Simulation summary

Formula, Space group, Case, Method, Result
Zr3NbN4, Cmmm, +3.38% shear strain between [001] and [010], DFT (PBE), calculated E_g 0.00 eV
Al5Ta3, #47, -, DFT (r2SCAN), unit-cell parameter a 3.856 Å; unit cell dimension b 4.051 Å; unit-cell edge length c 8.246 Å; density 8.737 g/cc; mean nearest-neighbour distance 2.758 Å
S2Sb2Te, #139, pressure: 6 GPa, DFT (PBE), atomic volume 23.4 A^3/atom
K2TeO3, P-3, -4.5% biaxial strain in the (0001) plane, DFT (PBEsol), total (electronic + ionic) dielectric constant 7.0
PbSO3, P21/m, +1% uniaxial strain along [001], DFT (PBEsol), strain energy per atom 0.203 meV/atom; axial stress under uniaxial loading (tensile positive) 0.572 GPa
GaI3O9, #173, -, DFT (r2SCAN), frequency of the lowest Γ-point optical mode (negative values denote imaginary frequencies) 70.05 cm^-1; average high-frequency dielectric constant 3.837; mean long-wavelength refractive index 1.959; birefringence Δn (n_e − n_o) -0.102
ordered In0.5Al0.5N, #5, -, PET-OMat-S (machine-learned potential), atomic volume 12.7 A^3/atom
RhPt, R-3m, +1.6% biaxial strain in the (0001) plane, DFT (PBEsol), unit-cell parameter a 2.772 Å; unit-cell edge length c 13.11 Å; density 17.02 g/cc; mean nearest-neighbour distance 2.708 Å; minimum first-shell distance around Rh 2.708 Å; d_max from Rh to its first coordination shell 2.772 Å